First-principles data

Within PBEsol, a two-dimensional crystal of B$_{2}$NSb is found to have a softest optical mode frequency at q = 0 (negative if unstable) of 116.2 cm^-1. La$_{2}$Ni$_{4}$P$_{3}$ (I$\bar{4}$m2, No. 119) was studied in PBEsol, where its softest optical mode frequency at q = 0 (negative if unstable) equals 85.26 cm^-1.